[optB88-vdW//PBE0-D3(BJ)] the gas-phase reaction NiI2 → NiI + I (remark: not checked against measurements; spin-orbit coupling is treated only roughly): 298 K enthalpy of reaction = 260.4 kJ/mol
[r²SCAN-D4//ωB97X-D3(BJ)] gas-phase ligand-exchange reaction Co(CH₂CHCH₂)(CO)₃ + Al(CH₃)₂Cl → CoCl(CO)₃ + Al(CH₂CHCH₂)(CH₃)₂ (remark: not checked against measurements): H(products) − H(reactants) at 298 K = 147.6 kJ/mol
[PW6B95-D3(BJ)//ωB97X-D3(BJ)] gas-phase ligand-exchange reaction WOF₄ + Zn(C₂H₅)₂ → WO(C₂H₅)F₃ + Zn(C₂H₅)F (remark: not checked against measurements): H(products) − H(reactants) at 298 K = 6.6 kJ/mol
[ωB97M-V//PBE0-D3(BJ)] gas-phase reaction SiHCl3 + HF → SiFCl3 + H2: molar enthalpy of reaction, Δ_rH_m, at 298 K = -125.9 kJ/mol, Gibbs energy change on reaction at 298 K and 1 bar = -118 kJ/mol, Gibbs energy change on reaction at 500 K and 1 bar = -113 kJ/mol, Gibbs energy change on reaction at 700 K and 1 bar = -109 kJ/mol
[ωB97M-V//ωB97X-D3(BJ)] gas-phase reaction Mo(cyclo[CH2CHCHCHCHCHCH])(CO)2 + HOSiH2OSiH2OH → MoH(cyclo[CH2CHCHCHCHCHCH])(OSiH2OSiH2OH)(CO)2, second reactant: a molecular model of a pair of neighbouring silanols; surface modeled: silica (remark: not checked against measurements; a species has a lower, rearranged form): H(products) − H(reactants) at 298 K = -92.8 kJ/mol, ΔrG(100 °C, 1 bar) = -17.0 kJ/mol, ΔrG(200 °C, 1 bar) = 4.3 kJ/mol, ΔrG(300 °C, 1 bar) = 25.6 kJ/mol, ΔrG(400 °C, 1 bar) = 46.9 kJ/mol
[ωB97M(2)//PBE0-D3(BJ)] gas-phase reaction Ru(Me-amd)2(CO)2 → RuH(Me-amd)(CO)2 + CH3NC(CH3)NCH2, Me-amd: N,N'-dimethylacetamidinate (remark: not checked against measurements): 298 K enthalpy of reaction = 205.5 kJ/mol
[PBE0-D3(BJ)] gas-phase reaction Pt(CH3)2(CO)2 → Pt(CO)2 + C2H6 (remark: not checked against measurements): 298 K enthalpy of reaction = -6.9 kJ/mol, ΔS_rxn (298 K, 1 bar) = 131 J/(mol K)
[ωB97M(2)//PBE0-D3(BJ)] the gas-phase reaction NbCp(CO)4 → NbCp(CO)3 + CO (remark: not checked against measurements; a ground state's spin is unsure): 298 K enthalpy of reaction = 195.0 kJ/mol
[ωB97M-V//PBE0-D3(BJ)] gas-phase reaction TiCl3(NHiPr) → TiHCl3 + HN=CMe2 (remark: not checked against measurements): molar enthalpy of reaction, Δ_rH_m, at 298 K = 204.3 kJ/mol, Gibbs energy change on reaction at 298 K and 1 bar = 152 kJ/mol, Gibbs energy change on reaction at 500 K and 1 bar = 114 kJ/mol, Gibbs energy change on reaction at 700 K and 1 bar = 76 kJ/mol
[PBE0-D3(BJ)//ωB97X-D3(BJ)] gas-phase abstraction from WCl₆ by SiH₃ to form WCl₅ and SiH₃Cl (remark: the same calculation in ωB97M-V missed its lab check on transition metals' reaction enthalpies; strong spin-orbit coupling is left out): H(products) − H(reactants) at 298 K = -227.8 kJ/mol
[PW6B95-D3(BJ)//ωB97X-D3(BJ)] the gas-phase silylation VOCl3 + SiH4 → VO(SiH3)Cl2 + HCl (remark: not checked against measurements; a species has a lower, rearranged form): H(products) − H(reactants) at 298 K = 98.9 kJ/mol
[ωB97M(2)//PBE0-D3(BJ)] gas-phase reaction Y(OEt)3 + H2O → Y(OH)(OEt)2 + EtOH (remark: not checked against measurements): molar enthalpy of reaction, Δ_rH_m, at 298 K = 6.2 kJ/mol
[PBE0-D3(BJ)] gas-phase reaction CH3I → CH3 + I: 298 K enthalpy of reaction = 231.3 kJ/mol, ΔS_rxn (298 K, 1 bar) = 122 J/(mol K)
[optB88-vdW//PBE0-D3(BJ)] gas-phase reaction Zn(iPr-amd)(C2H5) → Zn(iPr-amd) + C2H5, iPr-amd: N,N'-diisopropylacetamidinate (remark: not checked against measurements): 298 K enthalpy of reaction = 267.7 kJ/mol
[ωB97M-V//PBE0-D3(BJ)] gas-phase reaction AlHCl2 → AlHCl + Cl (remark: not checked against measurements): 298 K enthalpy of reaction = 499.8 kJ/mol
[optB88-vdW//PBE0-D3(BJ)] the gas-phase reaction Cu(P(CH3)3)Cp → Cu(P(CH3)3) + Cp (remark: not checked against measurements): 298 K enthalpy of reaction = 330.1 kJ/mol